DFT results

formula; system; functional; strain energy per atom [meV atom⁻¹]; direction-averaged in-plane stress σip (positive for tension) [GPa]
rutile SnO2; +1.6% (001) biaxial strain; rigid-ion Morse (force field); 7.613; 6.195